DFT results

With PBEsol+DMFT, we obtain for the (111) surface of Ni6Zn2N (Fm-3m) (8.3 Å film) a largest lasting moment of a d shell in the paramagnet of 0.164 μB, a largest instantaneous moment of a d shell of 1.033 μB and a mass enhancement of the quasiparticles of 1.655.

With rMS-RPBEl, we obtain for Na substituting for Ca (5-fold site) in Ca4Au2Ge (R-3m) (25% Na) (remark: doubtful: the average over energy may be far from the value at the Fermi level itself, and can even change the other way) a density of states within about 0.4 eV of the Fermi level of 0.356 states/eV per atom.

With GGA-PBEsol, we obtain for orthorhombic Cu₃SbTe₄ (110) (No. 31) (t_film = 11.1 Å) a density of states within about 0.2 eV of the Fermi level of 0.558 states/eV per atom.

Calculations on an iridium atom occupying a strontium lattice site (IrSr) in cubic SrTiO₃ (No. 221) (1 of 8 replaced) with N12 (remark: doubtful: the cell's symmetry or starting geometry may have kept it from a lower structure) yield a net spin moment of the cell of 3 μB and a largest spin moment on one atom of 2.275 μB.

Calculations on a tin atom occupying a gallium lattice site (SnGa) in cubic MnRuCoGa (No. 216) (1 of 8 replaced) with PET-OMat-S (machine-learned potential) yield a substitution energy of 0.72 eV.

Calculations on orthorhombic FeSb₂ (001) (No. 58) (t_film = 6.2 Å) with GGA-PBEsol (remark: doubtful: the average over energy may be far from the value at the Fermi level itself, and can even change the other way) yield a density of states within about 0.2 eV of the Fermi level of 0.939 states/eV per atom.

With HSE06+D3(BJ), we obtain for a neutral vacant arsenic site (VAs) in rhombohedral AsP₃ (No. 160) (periodic cell with 64 atoms) a density of states within about 0.4 eV of the Fermi level of 0.140 states/eV per atom.

With SCAN+rVV10, we obtain for monoclinic CsTaSBr₄ (100) (No. 5) (t_film = 5.6 Å) a computed band gap of 2.46 eV.

Calculations on a neutral Au vacancy (next to 3 Bi and 5 Sb) in In3Au4Sb3Bi2 (Cm) (36-atom cell) with GGA-PBEsol yield a mean outward shift of the defect site's first shell of neighbours of -0.155 Å and a largest shift of a host atom of 0.237 Å.

With HISS, we obtain for triclinic Ir₄Pt₄CuNi₅ (No. 2) a density of states within about 0.4 eV of the Fermi level of 0.431 states/eV per atom, a spin polarisation near the Fermi level of -5.65 % and a largest spin moment on one atom of 1.391 μB.

Calculations on a lutetium atom occupying a scandium lattice site (LuSc) in orthorhombic Sc₂Pt₅Ge (No. 55) (1 of 8 replaced) with GGA-PBEsol yield a density of states within about 0.4 eV of the Fermi level of 0.530 states/eV per atom.

With GGA-PBEsol, we obtain for Y substituting for Hf (12-fold site) in Hf4ZrRh (P4/mmm) (12.5% Y) a density of states within about 0.4 eV of the Fermi level of 1.108 states/eV per atom.

Calculations on neutral tellurium on the mercury site (TeHg) (site 1 of 2) in tetragonal CuHg₂GaTe₄ (No. 82) (32-atom simulation cell, with respect to the elemental phases) with r2SCAN+SOC (remark: doubtful: it includes the strain energy of another functional's geometry) yield a formation energy of 1.76 eV.

With GGA-PBEsol, we obtain for monoclinic Ti₄N₄SO (No. 8) a formation energy of -1.57 eV/atom.

With HSE, we obtain for the (101) surface of Mg2Sc2Co (I4/mmm) (12.3 Å film) a computed band gap of 0.00 eV.

With HSE, we obtain for monoclinic Sn₄Ge₃Si₅ (No. 6) a computed gap between filled and empty levels of 0.131 eV.